Compound & Symmetry & Theory & Remark & Energy of mixing from SrCaMgPSb and SrCaMgPBi in the Cmc21 structure [meV/atom] \\
\hline
Sr₂Ca₂Mg₂P₂BiSb & Cm & HSE12s & doubtful: it includes the strain energy of another functional's geometry & 1.142 \\